Computed values

Within LAK, neutral V_Sn (site 2 of 2) in Sn4PbTe5 (I4/mmm, #139) (30-atom simulation cell, with respect to the elemental phases) (remark: doubtful: it includes the strain energy of another functional's geometry) is found to have a formation energy of 0.51 eV.